DFT results

formula & space group & case & theory & result \\
\hline
KMnZnAs$_2$ & I$\bar{4}$m2 & - & DFT-r2SCAN & average volume per atom 23.3 Å³/atom \\
CaAl3BO7 & P-1 & - & DFT-HSE06 & net spin moment 0.00 μB/atom \\
ScAlTiO5 & Pnma & (011) surface & DFT-r2SCAN & surface energy γ 1.05 J/m² \\
Gd$_3$NTe$_3$ & Cmce & - & r2SCAN+rVV10 & bulk modulus K 60 GPa \\